orthorhombic Ti2BN (Cmcm, orthorhombic) by r²SCAN -> bulk modulus 241 GPa